Calculated properties

* Ta5Ru6Cu [Immm, no. 71]: HSE06 near-Fermi-level density of states (DOS, window half-width ≈ 0.4 eV) 0.500 states/eV per atom
* NbMo4Cr [P4/mmm, no. 123]: PBEsol near-Fermi-level density of states (DOS, window half-width ≈ 0.2 eV) 0.651 states/eV per atom, Hill shear modulus 104.8 GPa, modulus of elasticity (Hill average) 277.1 GPa, single-crystal elastic constant C11 455.9 GPa, single-crystal elastic constant C12 153.9 GPa, single-crystal elastic constant C13 164.8 GPa
* BaCu2HfSe4 [I222, no. 23], (100) surface plane, 12.6 Å thick: HSE06 theoretical minimum direct band gap 2.254 eV
* CaZn2AlSi [Imm2, no. 44]: r²SCAN E_f -0.4 eV/atom
* SrCuSeF [P4/nmm, no. 129], (100) surface plane, 6.0 Å thick: HSE06 ionisation energy 3.9 eV
* ZrCu2Ga [P6_3/mmc, no. 194], (10-10) surface plane, 10.8 Å thick: r²SCAN mean distance to the closest neighbouring atom 2.520 Å, z_max − z_min of the slab's atomic positions 9.293 Å, minimum atomic pair distance r_min 2.413 Å
* double perovskite Ba2NiOsO6, S_O, 1 out of 24: TM (remark: doubtful: it includes the strain energy of another functional's geometry) energy of substitution 3.3 eV
* PtSbSe [P3m1, no. 156], (11-20) surface plane, 15.5 Å thick: PBEsol workfunction 4.9 eV
* HfTeH2 [R3m, no. 160], I_Te, 1 out of 16: r²SCAN (remark: doubtful) energy of substitution 0.9 eV
* Si2CGe [Cm], neutral Si vacancy (site 6 of 8), 48-atom cell: HSE06 near-Fermi-level density of states (DOS, window half-width ≈ 0.4 eV) 0.173 states/eV per atom
* Sc2TiVO6 [R3, no. 146], neutral v_V, 40-site supercell, all Δμ = 0 relative to the elemental phases: r²SCAN (remark: not the ground state) energy of formation 2.3 eV
* Se4TeO [C2, no. 5]: M06-2X (remark: doubtful) threshold energy for strong absorption (10 per micrometer) 4.420 eV, refractive index at 589 nm 2.885